First-principles data

According to r²SCAN, ScZrInAl (P4mm) has an interband imaginary permittivity ε″ at 0.5 eV of 46, an interband imaginary permittivity ε″ at 0.75 eV of 37, an interband imaginary permittivity ε″ at 1 eV of 25, an interband imaginary permittivity ε″ at 1.25 eV of 27, an interband imaginary permittivity ε″ at 1.5 eV of 20 and an interband imaginary permittivity ε″ at 2 eV of 16.